PBEsol at r2SCAN's lattice gives S on C's site next to Ti on Si's site in 4H-SiC (P63mc) (4H polytype, charge 0, C3v symmetry) a mean distance from S to 3 Si neighbours (for the defect's S) of 2.177 Å. ωB97M-V without VV10//ωB97X-D3(BJ) gives gaseous In(SH)3 (name: tris(sulfanyl)indium) a dipole moment of 0.03 D. r2SCAN on HSE06 geometries predicts that a Ta-for-Hf substitution (TaHf) in monoclinic HfO₂ (charge 0, spin 1/2, about C1 symmetry, nucleus: O with 1 Ta at 2.01 Å and 2 Hf at 2.07 to 2.13 Å, 2.01 Å from the atom with the most spin) has a quadrupole coupling eQVzz/h of ¹⁷O of -1.36 MHz and a net spin on the atom (in its Voronoi cell) of 0.030 electrons. optB88-vdW//r2SCAN+rVV10 predicts that the reaction [C2H5S]* + Hf(NMe2)4 → NMe2* + [C2H5S]Hf(NMe2)3 (Hf(NMe2)4 = tetrakis(dimethylamido)hafnium) at a full inhibitor layer of ethanethiol (bound by EtSH → C2H5S* + ½ H2; 6.3 per nm²) on bare Ru(0001) (1.57 nm² cell) (remark: not checked against measurements; an inhibitor lifts off the surface, over an unknown barrier; from a constrained structure, not a true saddle) has a transition-state energy (relative to the separated reactants) of 3.75 eV and an activation barrier (from the adsorbed state) of 4.53 eV.